Calculated properties

Q: What does DFT (r2SCAN) give for Co<sub>2</sub>B (space group C2/m, no. 12)?
A: The mean radius of the first coordination shell around the cobalt site is 2.383 Å.